gas-phase dissociative electron attachment e⁻ + SbMe2(NHMe) → SbMe(NHMe)⁻ + CH3 by B2GP-PLYP-D3(BJ)//ωB97X-D3(BJ) (remark: not checked against measurements) -> thermochemical onset at 0 K 1.56 eV
the reaction Cu(acac)2(g) + 4 AlH3(N(CH3)3)(g) → CuAl2(s) + 2 AlH2(acac)(g) + 4 N(CH3)3(g) + 4 H2(g), acac: acetylacetonate by optB88-vdW//rev-vdW-DF2 (remark: this method missed its lab check, putting depositions too far uphill) -> ΔE_rxn (electronic) -3.34 eV, Gibbs free energy of reaction at 200 °C and 1 bar partial pressure of each gas -6.58 eV, Gibbs free energy of reaction at 300 °C and 1 bar partial pressure of each gas -7.19 eV, Gibbs free energy of reaction at 400 °C and 1 bar partial pressure of each gas -7.82 eV
alpha-Ga2O3 (R-3c), interstitial Ti, with the pure elements as reservoirs by r²SCAN with HSE06 band edges (remark: a lower state may be missing; the guest may have taken a host atom's site; an unsure finite-size correction; not checked against measurements) -> defect formation enthalpy with the Fermi energy at midgap -3.51 eV, thermodynamically stable charge state at EF = E_VBM + Eg/2 4 e
amorphous mixed oxide of indium, gallium and zinc in the atomic proportions 2:1:2, O atom (neighbours Ga at 1.80 Å (which has 4 O), Zn at 2.04 Å (5 O), In at 2.07 Å (6 O); 2.8 Å from the defect) at interstitial H (charge -1; as H on metal; nearest metals Zn at 1.7 Å, In at 1.8 Å, In at 2.4 Å, In at 3.1 Å and Zn at 3.6 Å) by r²SCAN ΔSCF (remark: not checked against measurements; a learned potential made the glass; usually not the lowest form at this charge; without the cell's charged background, about 0.2 eV higher per unit of positive charge) -> core-electron binding energy shift ΔCEBE of O 1s from the O mean in the defect-free film -0.84 eV
FE BaTiO3 (tetragonal, P4mm, (001) orientation) between the Rh-terminated faces of two RhAl(001) electrodes shorted together, 16 cation planes thick, ending in TiO2 below and BaO above, CsCl-type RhAl strained to fit the film, abrupt single-domain model, polarized toward the top interface by r²SCAN+rVV10 (remark: not checked against measurements) -> average out-of-plane polar off-centering of cations relative to anions in the bulk 0.14 angstrom
pristine TiN (100) facet, surface Ti atom (bonded to 5 N, and to Cl of the adsorbate; level with the adsorbate-free surface's top heavy atom; one of 4 alike) beside intact adsorbed TaCl5, areal coverage of 0.86 per square nanometer by PBEsol ΔSCF on r²SCAN+rVV10 geometries (remark: its lab check passed, but had no case like this) -> binding energy offset of the titanium 2p3/2 photoemission peak from the substrate's own peak 0.16 eV
Ir(CH2CHCH2)(CO)3 + Si2H6 → Ir(SiH3)(CO)3 + SiH3CH2CHCH2 (silylation, gas phase) by ωB97M-V//ωB97X-D3(BJ) (remark: not checked against measurements) -> enthalpy of reaction at 298 K -27.3 kJ mol⁻¹, ΔGr at 1 bar and 100 °C -44.2 kJ mol⁻¹, ΔGr at 1 bar and 200 °C -48.1 kJ mol⁻¹, ΔGr at 1 bar and 300 °C -51.8 kJ mol⁻¹, ΔGr at 1 bar and 400 °C -55.4 kJ mol⁻¹
orthorhombic ruthenium diboride, r2SCAN cell and atomic positions, with b > c > a by DFT-PBEsol -> areal ballistic conductance for transport normal to the (111) plane 0.373 ×10¹⁵ S/m²
the reaction Al(CH3CH(CH2)CH3)Cl2* → AlCl2* + CH3CH(CH2)CH3* on Al/Sc-terminated Al3Sc(111) by rev-vdW-DF2 -> breaking Al-C bond distance at the TS 2.87 angstrom, magnitude of the TS imaginary frequency with the slab atoms held fixed 119 1/cm, net Bader charge of the adsorbate at the transition state -1.32 e, zero-point vibrational energy correction to the forward reaction barrier -0.03 eV
an O vacancy near the interface of amorphous HfO2 on amorphous InGa3Zn2O8, 6.3 Å into the amorphous InGa3Zn2O8 from interface 1 by DFT-r2SCAN (remark: one site in one model; shallow levels aren't counted; a nearby site is lower; a lower state of another sort isn't counted; a lower structure may be missing) -> stable charge state at the VBM of amorphous InGa3Zn2O8 2 e, stable charge state at the CBM of amorphous InGa3Zn2O8 0.00 e
gas-phase dissociative ionization e⁻ + InMeI → InI⁺ + CH3 + 2 e⁻ by PBE0-D3(BJ)//ωB97X-D3(BJ) (remark: not checked against measurements) -> thermochemical onset at 0 K 9.40 eV
reaction Ir(C2H4)2(acac)* → Ir(CH3C(O)CC(CH3)O)(C2H4)2* + H* on Ir(111), acac: acetylacetonate by harmonic transition-state theory on RPBE//rev-vdW-DF2 (remark: it probably has a faster way to split) -> log10 kb (s⁻¹ per site, unit coverages) at 300 °C 4.2, log10 of the reaction probability per gas-surface collision at 300 °C -12.9
amorphous Si4O5N2 network, one N2 molecule, static structure, most stable location in one simulation box, center-to-nearest-atom distance in undisturbed glass: 2.75 Å, shortest contact: N···O 2.72 Å by r²SCAN+rVV10 (remark: a learned potential made the glass) -> net Bader charge on the molecule -0.02 e, bond length r of the molecule 1.111 angstrom, greatest distance moved by any atom of the glass 0.07 angstrom, glass strain energy 0.04 eV
single Pb atom on free-standing graphene with a C monovacancy whose 3 edge atoms are substituted by N, at the energy maximum along the penetration reaction coordinate by r²SCAN+rVV10 -> ΔE_def(sheet) 7.38 eV
cubic tungsten mononitride (WN) (#221), silicon interstitial defect by RPBE on r²SCAN geometries (remark: not checked against measurements) -> solution energy of Si relative to bulk Si -0.22 eV
3C-silicon carbide, erbium substituting for silicon, N_defect = 1e20 cm^-3, charge state -1, free-carrier scattering omitted by r²SCAN + T-matrix and Boltzmann transport (remark: this method missed its lab check on dopants that give free carriers) -> ⟨τph-def⁻¹⟩ at 2 THz (mass difference only) 2.4 ns⁻¹, ⟨τph-def⁻¹⟩ at 3 THz (mass difference only) 26 ns⁻¹, ⟨τph-def⁻¹⟩ at 4 THz (mass difference only) 370 ns⁻¹, ⟨τph-def⁻¹⟩ at 6 THz (mass difference only) 160 ns⁻¹, ⟨τph-def⁻¹⟩ at 8 THz (mass difference only) 68 ns⁻¹, ⟨τph-def⁻¹⟩ at 12 THz (mass difference only) 62 ns⁻¹